Cu7Ni4Ti2VO14 (space group C2/m) | r²SCAN+U | mass density: 5.62 g/cc | electronic density of states at the Fermi level N(EF): 0.218 per eV per atom
Li3GaF6 (space group P21/c, monoclinic) | r²SCAN+D4 | mass density: 3.59 g/cc
HfZr2C2 (space group P-3m1, trigonal) | r2SCAN | mass density: 8.27 g/cc | formation energy ΔEcp relative to the most competing phases: 35 meV atom⁻¹ | cohesive energy per atom: 7.47 eV/atom | electronic density of states at the Fermi level N(EF): 0.42 per eV per atom
MgZnGe2As4 (space group I-4, tetragonal) | r2SCAN | mass density: 4.70 g/cc | formation energy ΔEcp relative to the most competing phases: 16 meV atom⁻¹ | cohesive energy per atom: 3.08 eV/atom
MgAlAsSe (space group R3m, rhombohedral) | r²SCAN+rVV10 | mass density: 3.51 g/cc | formation energy ΔEcp relative to the most competing phases: 67 meV atom⁻¹ | cohesive energy per atom: 3.80 eV/atom
AgCuIn2S4 (space group Pc, monoclinic) | r2SCAN | mass density: 4.81 g/cc | formation energy ΔEcp relative to the most competing phases: 6 meV atom⁻¹ | cohesive energy per atom: 3.52 eV/atom
Ge2As2S7 (space group Fdd2, orthorhombic) | r2SCAN | mass density: 2.22 g/cc | formation energy ΔEcp relative to the most competing phases: 16 meV atom⁻¹ | cohesive energy per atom: 3.39 eV/atom
Zr5Al2SiN (space group C2/m) | PBEsol | mass density: 5.82 g/cc | formation energy ΔEcp relative to the most competing phases: 47 meV atom⁻¹ | electronic density of states at the Fermi level N(EF): 0.59 per eV per atom
BaLa2Mn4As4O2 (space group I4/mmm, tetragonal) | r2SCAN | mass density: 5.94 g/cc | formation energy ΔEcp relative to the most competing phases: 0 meV atom⁻¹ | cohesive energy per atom: 4.81 eV/atom
Ca2V2O7 (space group P41212, tetragonal) | r2SCAN | mass density: 3.25 g/cc | formation energy ΔEcp relative to the most competing phases: 6 meV atom⁻¹ | cohesive energy per atom: 6.03 eV/atom
rhombohedral Sb2Te3 (space group R-3m) | r²SCAN+D4 | mass density: 6.28 g/cc | formation energy ΔEcp relative to the most competing phases: -36 meV atom⁻¹; vs lab value: density 6.5 g/cm³ (300 K)
Ho8Th (space group I4/mmm) | r2SCAN | mass density: 9.11 g/cc | electronic density of states at the Fermi level N(EF): 1.41 per eV per atom
CrNbO4 (space group P-421m, tetragonal) | r²SCAN+U | mass density: 5.31 g/cc | formation energy ΔEcp relative to the most competing phases: -16 meV atom⁻¹
Li3Ti2V3FeCo4Ge5 (space group Imm2) | r²SCAN+rVV10 | mass density: 6.88 g/cc | formation energy ΔEcp relative to the most competing phases: 63 meV atom⁻¹ | cohesive energy per atom: 4.54 eV/atom
AgTaO3 (space group R-3c, rhombohedral) | r2SCAN | mass density: 9.23 g/cc | formation energy ΔEcp relative to the most competing phases: -1 meV atom⁻¹ | cohesive energy per atom: 6.10 eV/atom; vs lab value: AgTaO3 (perovskite type): density 9.244 g/cm³ (X-ray cell volume)
KNa4LiAlAs3 (space group P-1, triclinic) | r2SCAN | mass density: 2.75 g/cc | cohesive energy per atom: 2.54 eV/atom
BaZn2Sb2 (space group P-3m1, trigonal) | r2SCAN | mass density: 5.84 g/cc | formation energy ΔEcp relative to the most competing phases: 42 meV atom⁻¹ | cohesive energy per atom: 2.64 eV/atom
GeSi7C8 (space group Pmm2, orthorhombic) | r2SCAN | mass density: 3.60 g/cc | formation energy ΔEcp relative to the most competing phases: 51 meV atom⁻¹ | cohesive energy per atom: 6.30 eV/atom
MgBe4Se5 (space group I-4, tetragonal) | r2SCAN | mass density: 4.02 g/cc | formation energy ΔEcp relative to the most competing phases: 38 meV atom⁻¹ | cohesive energy per atom: 3.96 eV/atom
LiGeTe2 (space group R-3m, rhombohedral) | r²SCAN+rVV10 | mass density: 5.66 g/cc | formation energy ΔEcp relative to the most competing phases: 78 meV atom⁻¹ | cohesive energy per atom: 3.08 eV/atom | electronic density of states at the Fermi level N(EF): 0.29 per eV per atom; vs lab value: LiGeTe2 (triclinic): density 4.9 g/cm³ (X-ray density)
Ca3Pd2O6 (space group C2/c, monoclinic) | r2SCAN | mass density: 5.14 g/cc | formation energy ΔEcp relative to the most competing phases: 40 meV atom⁻¹ | cohesive energy per atom: 4.90 eV/atom
ZrBeC (space group P63/mmc, hexagonal) | r2SCAN | mass density: 5.99 g/cc | formation energy ΔEcp relative to the most competing phases: 71 meV atom⁻¹ | cohesive energy per atom: 6.34 eV/atom | electronic density of states at the Fermi level N(EF): 0.11 per eV per atom
Bi2O2Se (space group I4/mmm, tetragonal) | r2SCAN | mass density: 9.43 g/cc | formation energy ΔEcp relative to the most competing phases: -49 meV atom⁻¹ | cohesive energy per atom: 3.60 eV/atom
Zn4Hf3O10 (space group Pmn21) | r2SCAN | mass density: 7.69 g/cc | formation energy ΔEcp relative to the most competing phases: 43 meV atom⁻¹ | cohesive energy per atom: 5.88 eV/atom
CsTlNi2Mo3O12 (space group P213, cubic) | r²SCAN+U | mass density: 5.07 g/cc | formation energy ΔEcp relative to the most competing phases: 2 meV atom⁻¹
LiHoMgWN4 (space group Pc) | r2SCAN | mass density: 6.71 g/cc | formation energy ΔEcp relative to the most competing phases: 16 meV atom⁻¹
Ti2AlC (space group P4/nmm, tetragonal) | r2SCAN | mass density: 4.15 g/cc | formation energy ΔEcp relative to the most competing phases: 164 meV atom⁻¹ | cohesive energy per atom: 5.77 eV/atom | electronic density of states at the Fermi level N(EF): 0.46 per eV per atom; vs lab value: Ti2AlC (P63/mmc): density 4.11 g/cm³ (theoretical density from lattice parameters)
Zr3N4 (space group Cmmm, orthorhombic) | r2SCAN | mass density: 5.80 g/cc | formation energy ΔEcp relative to the most competing phases: 228 meV atom⁻¹ | cohesive energy per atom: 6.75 eV/atom | electronic density of states at the Fermi level N(EF): 0.20 per eV per atom; vs lab value: Zr3N4 (phase not stated): density 5.9 g/cm³
CdSn2I6 (space group R-3, rhombohedral) | r²SCAN+rVV10 | mass density: 5.23 g/cc | formation energy ΔEcp relative to the most competing phases: 8 meV atom⁻¹ | cohesive energy per atom: 2.46 eV/atom
AgPa3O2N4 (space group R-3m) | r2SCAN | mass density: 9.92 g/cc | formation energy ΔEcp relative to the most competing phases: 114 meV atom⁻¹ | cohesive energy per atom: 6.90 eV/atom
MgPdF6 (space group R-3, rhombohedral) | LDA | mass density: 4.54 g/cc | formation energy ΔEcp relative to the most competing phases: -65 meV atom⁻¹; vs lab value: density 4.21 g/cm³ (LiSbF6 type, X-ray)
1T-TiTe2 | r²SCAN+D4 | mass density: 6.06 g/cc | formation energy ΔEcp relative to the most competing phases: -35 meV atom⁻¹ | electronic density of states at the Fermi level N(EF): 0.41 per eV per atom; vs lab value: density 6.24 g/cm³